crystal & symmetry & system & functional & remark & result \\
\hline
monoclinic MnGeCl4 & C2/m, no. 12 & neutral hydrogen at an interstitial site, 36 atoms per supercell, pure elements as reference & MACE-MPA-0 (machine-learned potential) & doubtful: it includes the strain energy of another functional's geometry & formation energy 1.04 eV \\
Hf5MoRu4 & P4/mmm & (110) surface, 6.8 Å film & HSE & - & work function 4.40 eV \\